We ran PET-OMat, by classical dynamics on Li2Ni3F12 [Cmm2] (element: Li, temperature: 600, vacancies: 2) (remark: an upper limit) and found that its log₁₀ Dtr of Li (or upper bound) at 600 K for a vacancy fraction of 2% on its sublattice (universal-potential MD) is -5.34 cm²/s and its log₁₀ of the MD-simulated 600 K Li ionic conductivity σ (Li vacancy fraction 2%, universal MLIP, may be an upper limit) is -0.73 S/cm.

We ran DFT (PBE) on Mg2Hf2Zr3O12 [#1] and found that its average volume per atom is 11.8 A^3/atom.

When AsHF6 [#2] is calculated with r2SCAN+D4, the mass density is 3.30 g/cm^3.

We ran r2SCAN meta-GGA on MnCrS2 [C2/m] and found that its maximum local magnetic moment is 4.26 μB and its spontaneous magnetization is 0.00 T.

When Sc4Ir7Si6 [#229] is calculated with DFT (PBE), the ΔEf is -1.05 eV atom⁻¹.

We ran r2SCAN+rVV10 on Ca2Lu3P4 [R-3m] and found that its magnetic moment is 0.00 μB/atom.

When NaAu3 [R-3m] is calculated with r2SCAN meta-GGA, the mass density is 12.56 g/cm^3, the energy above the convex hull of competing phases is 8 meV/atom, the cohesive energy per atom is 3.13 eV atom⁻¹ and the DOS at EF is 0.23 per eV per atom.

We ran DFT (PBE) on NiFeAlO4 [#74] and found that its maximum local magnetic moment is 3.41 μB, its spontaneous magnetization is 0.50 T and its energy of the lowest non-ferromagnetic order relative to the ferromagnetic state is -266 meV per magnetic atom. Measurements on NiFeAlO4 (spinel, Fd-3m) find a saturation magnetisation of 0.09 T.

We ran r2SCAN meta-GGA on PbGeF8 [#148] and found that its magnetic moment is 0.00 μB/atom.

When KLiSO4 (lithium potassium sulphate) [#146] is calculated with PBEsol, harmonic, the lowest zone-centre optic phonon wavenumber calculated with PBEsol (negative when imaginary) is -39 cm^-1, the highest zone-centre vibrational frequency in PBEsol neglecting LO–TO splitting is 1098 cm^-1, the lowest cell-doubling zone-boundary phonon frequency from PBEsol (imaginary frequencies given as negative) is -42 cm^-1, the most negative phonon frequency (PBEsol, 0 if no imaginary modes) is -42 cm^-1 and the ω_max (PBEsol phonons) is 1182 cm^-1.

When LaCoO3 (lanthanum cobalt oxide) [#6] is calculated with HSE06 hybrid DFT, the magnetic moment is 0.20 μB/atom. As measured, LaCoO3 (perovskite, pseudocubic) has a saturation moment per atom of 0.7 μB (10 K, per Co, at 25 kOe in plane; epitaxial film, tensile-strained on SrTiO3/Si(100), SQUID magnetometry).

We ran r2SCAN with spin-orbit coupling on Nb2Co2GaSb [#160] and found that its overall single-axis fraction of the CBM spin texture (r2SCAN) is 34 % and its r2SCAN VBM valley splitting is 0.000 meV.